First-principles data

compound, case, functional, remark, mean size of the quadrupole coupling C_Q of ⁷¹Ga (highest of 8 quenched samples) [MHz], scatter (1σ) of the mean size of the quadrupole coupling C_Q of ⁷¹Ga (over 8 quenched samples) [MHz]
amorphous In-Ga-O with In:Ga = 1:2, no defects, r²SCAN, such values missed their lab check; a learned potential made the glass, 18.8, 0.8